DFT results

We ran HSE06 hybrid DFT on monoclinic Hf5Ga2C3 (hafnium gallium carbide) (space group No. 12) and found that its average DOS within approximately ±0.4 eV of the Fermi level is 0.216 states/eV per atom. When substitutional arsenic on the sulfur site (site 4 of 4) in monoclinic AgS2 (silver sulfide) (space group No. 9) (1 of 24 replaced) is calculated with DFT-LDA (remark: doubtful: it includes the strain energy of another functional's geometry), the ΔE_sub is 1.18 eV.